Calculated properties

| formula | symmetry | method | volume [Å³ per atom] |
|---|---|---|---|
| indium gallium aluminum antimonide In₂Ga₃AlSb₆ | Cm, monoclinic | DFT (PBEsol) | 30.6 |